Calculated properties

| compound | space group | system | theory | result | lab value |
|---|---|---|---|---|---|
| MnFe2Pb3 | Cmmm | - | BEEF-vdW | volume 21 Å³ per atom | - |
| CLu₃P | Cmcm | cell parameters taken from Sc₃CP | DFT (r2SCAN) | elastic Debye temperature 345.8 K | - |
| Mo₂NiW₂ | P1 | (001) biaxial strain, ε = -0.75% | EAM (force field) | volume 15 Å³ per atom | - |
| chalcopyrite GeMgP₂ | - | (001) biaxial strain, ε = +3% | hybrid DFT (HSE06) | theoretical band gap 1.8 eV | unstrained GeMgP2 (sphalerite, F-43m): band gap = 2.0 eV |
| Ca₂Ir₄Si₃Ta | P4̄m2 | - | optB86b-vdW | density of states within about 0.2 eV of the Fermi level 0.587 states/eV per atom | - |
| Co4Cu5 | I4/mmm | - | DFT (PBEsol) | density of states within about 0.2 eV of the Fermi level 0.983 states/eV per atom; spin polarisation near the Fermi level -65.84 %; largest spin moment on one atom 1.486 μB | - |
| NbO₄Zr | R3̄m | under uniaxial strain of +2% in the [0001] direction | DFT (r2SCAN) | lattice constant a 3.537 Å; lattice constant c 17.74 Å; density 6.432 g/cm³; mean distance to the nearest neighbour 2.171 Å; shortest distance from O to its first shell of neighbours 2.161 Å; longest distance from O to its first shell of neighbours 2.516 Å | - |
| Al₅GaP₄Sb₂ | Cm | - | DFT (r2SCAN) | hole mass (harmonic mean over directions) 0.318 m_e | - |
| Ba₂NiO₄ | Fd3̄m | - | DFT (PBEsol) | largest spin moment on one atom 1.960 μB | - |
| FeGe₂MnY | I4̄m2 | under biaxial strain of +1.5% in the (001) plane, other dimensions fixed | DFT (PBEsol) | energy relative to the unstrained cell 5.914 meV/atom; mean in-plane stress, positive in tension 4.115 GPa | - |
| 1T-HfSe2 | P-3m1 | +1.5% uniaxial strain along [0001] | MN12-SX | mean electron effective mass 0.52 electron masses | - |
| Ta2CoAl3 | R-3m | - | DFT (r2SCAN) | volume 15 Å³ per atom | - |
| Ag₂CuSbTe₄ | I4̄ | - | DFT (PBEsol) | volume 30 Å³ per atom | - |
| Mn₂NiO₈ | P3̄ | parallel spin alignment | hybrid DFT (HSE06) | largest spin moment on one atom 1.573 μB | - |
| Cr6Al2GaB6 | C2/m | +3% biaxial strain in the (100) plane | PET-MAD-S 1.6 (machine-learned potential) | volume 10 Å³ per atom | - |
| Ge2SeTe | - | sheet, +0.75% biaxial strain in its plane | hybrid DFT (HSE06) | theoretical smallest direct gap 1.391 eV; energy relative to the unstrained cell 0.580 meV/atom; mean in-plane stress, positive in tension 0.354 N/m | - |